Computed values

Formula & Case & Method & Remark & Result \\
\hline
phosphorus-doped oxide (PSG) with 1 P per 8 Si (Si$_{32}$P$_{4}$O$_{74}$ cell) & reaction Si-O + CH3OH → Si-OCH3 + H-O of one molecule with one Si-O bond, at one 1.63 Å bond picked for a low transition state and for a low product, with the attacked Si bonded to 4 O, and the leaving O to 2 Si at an angle of 126° to the bond, at the transition state & r²SCAN+rVV10 & the glass is a bond-switching model & Bader charge of the attacked Si 3.26 e; Bader charge of the leaving O -1.55 e; Bader charge of the molecule's O -1.32 e; Bader charge of the transferred H 0.65 e \\
amorphous Hf2Si2O5N2 & reaction Si-N + HCl → Si-Cl + H-N of one molecule with one Si-N bond, at one 1.7 Å bond picked for a low transition state, with the attacked Si bonded to 3 O and 1 N, and the leaving N to 2 Si and 2 Hf at angles of 88°, 121° and 142° to the bond, at the transition state & r²SCAN+rVV10 & a learned potential made the glass; the highest of 2 saddles; the attacked bond doesn't fully break & Bader charge of the attacked Si 3.22 e; Bader charge of the leaving N -2.12 e; Bader charge of the molecule's Cl -0.51 e; Bader charge of the transferred H 0.39 e \\
densified vitreous SiO$_{2}$ & reaction Si-O + NH3 → Si-NH2 + H-O of one molecule with one Si-O bond, in the final state of the reaction at Si in 4-fold O coordination, cleaving a typical 1.62 Å bond to O that linked 2 Si at an angle of 137° & r²SCAN+rVV10 & the glass is a bond-switching model; other bonds change too; the attacked bond doesn't fully break & Bader charge of the attacked Si 3.25 e; Bader charge of the leaving O -1.47 e; Bader charge of the molecule's N -1.65 e; Bader charge of the transferred H 0.65 e \\
hydrogenated amorphous silicon carbon nitride (SiCN:H) with 21 at.% H (model composition Si$_{46}$N$_{32}$C$_{26}$H$_{28}$) & reaction Si-C + H2 → Si-H + H-C of one molecule with one Si-C bond, at one 1.9 Å bond picked for a low product, with the attacked Si bonded to 2 N and 2 C, and the leaving C to 3 Si at angles of 110° and 117° to the bond, with the molecule beside it, before it reacts & r²SCAN+rVV10 & the glass is a bond-switching model & Bader charge of the attacked Si 2.87 e; Bader charge of the leaving C -2.46 e; Bader charge of the molecule's attacking H 0.00 e; Bader charge of the transferred H -0.03 e \\
organosilicate glass (SiCOH) with one methyl group to three Si (modelled as Si30C10O55H30) & reaction Si-O + H2S → Si-SH + H-O of one molecule with one Si-O bond, at one 1.63 Å bond picked for a low transition state, with the attacked Si bonded to 4 O, and the leaving O to 2 Si at an angle of 126° to the bond, at the transition state & r²SCAN+rVV10 & the glass is a bond-switching model & Bader charge of the attacked Si 3.16 e; Bader charge of the leaving O -1.53 e; Bader charge of the molecule's S -0.42 e; Bader charge of the transferred H 0.47 e \\
a-Si$_{4}$O$_{5}$N$_{2}$ & reaction Si-O + H2 → Si-H + H-O of one molecule with one Si-O bond, at one 1.69 Å bond picked for a low transition state, with the attacked Si bonded to 3 N and 1 O, and the leaving O to 2 Si at an angle of 94° to the bond, in the product & r²SCAN+rVV10 & a learned potential made the glass & Bader charge of the attacked Si 2.98 e; Bader charge of the leaving O -1.46 e; Bader charge of the molecule's attacking H -0.68 e; Bader charge of the transferred H 0.65 e \\
hydrogenated amorphous silicon carbide (SiC:H) with 42% H (modelled as Si40C44H60) & reaction Si-C + HBr → Si-Br + H-C of one molecule with one Si-C bond, at one 1.9 Å bond picked for a low transition state, with the attacked Si bonded to 4 C, and the leaving C to 4 Si at angles of 84°, 104° and 136° to the bond, at the transition state & r²SCAN+rVV10 & the glass is a bond-switching model; the highest of 2 saddles & Bader charge of the attacked Si 2.63 e; Bader charge of the leaving C -2.07 e; Bader charge of the molecule's Br -0.64 e; Bader charge of the transferred H -0.01 e \\
amorphous SiO$_{2}$ (OH/Si = 1/6, modeled as Si$_{36}$O$_{75}$H$_{6}$) & reaction Si-O + H2S → Si-SH + H-O of one molecule with one Si-O bond, transition state for attack on a representative 1.59 Å Si–O bond, attacked Si coordinated by 4 O, leaving O by 2 Si at 172° to that bond & r²SCAN+rVV10 & the glass is a bond-switching model; the attacked bond doesn't fully break & Bader charge of the attacked Si 3.18 e; Bader charge of the leaving O -1.53 e; Bader charge of the molecule's S -0.57 e; Bader charge of the transferred H 0.62 e \\
a-Zn$_{2}$SiO$_{4}$ & reaction Si-O + CH3OH → Si-OCH3 + H-O of one molecule with one Si-O bond, TS, representative 1.65 Å bond, attacked Si with 4 O neighbours, leaving O with 1 Si + 2 Zn neighbours at 90° and 161° to the bond & r²SCAN+rVV10 & a learned potential made the glass; other bonds change too; the attacked bond doesn't fully break & Bader charge of the attacked Si 3.20 e; Bader charge of the leaving O -1.48 e; Bader charge of the molecule's O -1.26 e; Bader charge of the transferred H 0.65 e \\
a-Si$_{2}$N$_{2}$O & reaction Si-N + CH3OH → Si-OCH3 + H-N of one molecule with one Si-N bond, at one 1.72 Å bond picked for a low transition state, with the attacked Si bonded to 1 O and 3 N, and the leaving N to 3 Si at angles of 87° and 122° to the bond, with the molecule beside it, before it reacts & r²SCAN+rVV10 & a learned potential made the glass & Bader charge of the attacked Si 3.14 e; Bader charge of the leaving N -2.28 e; Bader charge of the molecule's O -1.27 e; Bader charge of the transferred H 0.66 e \\
amorphous Si$_{42}$C$_{10}$O$_{64}$ cell representing H-free SiOC with 9 at.% C & reaction Si-O + CH3OH → Si-OCH3 + H-O of one molecule with one Si-O bond, product of attack on Si bonded to 3 O and 1 C at one representative 1.66 Å bond, displacing O bonded to 2 Si at 129° to that bond & r²SCAN+rVV10 & the glass is a bond-switching model & Bader charge of the attacked Si 3.16 e; Bader charge of the leaving O -1.48 e; Bader charge of the molecule's O -1.43 e; Bader charge of the transferred H 0.66 e \\
a-Al$_{2}$SiO$_{5}$ & reaction Si-O + HCl → Si-Cl + H-O of one molecule with one Si-O bond, transition state for attack on a representative 1.63 Å Si–O bond, attacked Si coordinated by 4 O, leaving O by 2 Si at 137° to that bond & r²SCAN+rVV10 & a learned potential made the glass; other bonds change too & Bader charge of the attacked Si 3.21 e; Bader charge of the leaving O -1.54 e; Bader charge of the molecule's Cl -0.71 e; Bader charge of the transferred H 0.65 e \\
borosilicate glass with an atomic ratio B:Si = 4:15 (modeled as Si$_{30}$B$_{8}$O$_{72}$) & reaction Si-O + H2 → Si-H + H-O of one molecule with one Si-O bond, in the final state of the reaction at Si in 4-fold O coordination, cleaving a typical 1.63 Å bond to O that linked 2 Si at an angle of 124° & r²SCAN+rVV10 & the glass is a bond-switching model & Bader charge of the attacked Si 3.12 e; Bader charge of the leaving O -1.46 e; Bader charge of the molecule's attacking H -0.66 e; Bader charge of the transferred H 0.65 e \\
amorphous silicon oxyfluoride (SiOF) whose F atomic fraction is 7% (represented by Si$_{36}$F$_{8}$O$_{68}$) & reaction Si-O + H2S → Si-SH + H-O of one molecule with one Si-O bond, pristine site before the molecule arrives: 1.63 Å Si–O bond selected for low product energy, Si coordinated by 4 O, leaving O by 2 Si, angle to the bond 128° & r²SCAN+rVV10 & the glass is a bond-switching model & Bader charge of the attacked Si 3.27 e; Bader charge of the leaving O -1.63 e \\
amorphous Si$_{40}$O$_{40}$N$_{18}$C$_{10}$H$_{14}$ cell representing SiOCN with 11 at.% H & reaction Si-N + H2S → Si-SH + H-N of one molecule with one Si-N bond, at one 1.72 Å bond picked for a low transition state, with the attacked Si bonded to 1 O and 3 N, and the leaving N to 1 H and 2 Si at angles of 116° and 116° to the bond, in the product & r²SCAN+rVV10 & the glass is a bond-switching model; the attacked bond doesn't fully break & Bader charge of the attacked Si 3.06 e; Bader charge of the leaving N -1.70 e; Bader charge of the molecule's S -0.66 e; Bader charge of the transferred H 0.46 e \\
amorphous La2Si2O7 & reaction Si-O + H2 → Si-H + H-O of one molecule with one Si-O bond, at one 1.64 Å bond picked for a low product, with the attacked Si bonded to 4 O, and the leaving O to 1 Si and 2 La at angles of 96° and 108° to the bond, in the product & r²SCAN+rVV10 & a learned potential made the glass; other bonds change too & Bader charge of the attacked Si 3.09 e; Bader charge of the leaving O -1.36 e; Bader charge of the molecule's attacking H -0.70 e; Bader charge of the transferred H 0.62 e \\
Si$_{40}$O$_{70}$ model of amorphous SiOₓ with x = 1.75 & reaction Si-O + H2 → Si-H + H-O of one molecule with one Si-O bond, at one 1.65 Å bond picked for a low transition state, with the attacked Si bonded to 2 O and 2 Si, and the leaving O to 2 Si at an angle of 146° to the bond, before the molecule comes & r²SCAN+rVV10 & the glass is a bond-switching model & Bader charge of the attacked Si 1.88 e; Bader charge of the leaving O -1.63 e \\